r2SCAN ΔSCF on r2SCAN+rVV10 geometries predicts that a surface Ti atom (bonded to 6 O; 1.5 Å below the adsorbate-free surface's top heavy atom) beside reacted MoF6 (split into F5MoO (with O from the slab, on Ti) and F (on Ti)) on hydroxylated anatase TiO2(001), with 4.7 terminal OH per nm² (coverage 0.78 per nm²) (remark: its lab check passed, but had no case like this; the real surface's full reconstruction is left out; other products may be lower; less sure for a transition metal in a compound) has a core-level Ti 2p3/2 binding-energy shift (relative to the substrate's own line) of 0.07 eV, an initial-state part of the Ti 2p3/2 shift (relative to the substrate's own line) of -0.17 eV and a final-state (screening) part of the Ti 2p3/2 shift (relative to the substrate's own line) of 0.24 eV.

PBEsol ΔSCF on r2SCAN+rVV10 geometries gives a surface Ti atom (bonded to 5 Si, and to O of the adsorbate; level with the adsorbate-free surface's top heavy atom) beside reacted O2 (split into 2 × O (on Si and Ti)) on bare (001) surface of C54-TiSi₂ (adsorbed at a surface density of 0.64 × 10¹⁴ per cm²) (remark: its lab check passed, but had no case like this; the thin slab distorts; the surface is metastable, as it has a lower form; other products may be lower) a core-level Ti 2p3/2 binding-energy shift (relative to the substrate's own line) of 0.94 eV.